Q: What does HSE06 give for a neutral indium-on-antimony antisite defect (site 3 of 3) in InGa5P3Sb3 (space group P1) (pure-element reservoirs, 24-atom supercell) (remark: doubtful: it includes the strain energy of another functional's geometry)?
A: The formation enthalpy is 1.46 eV.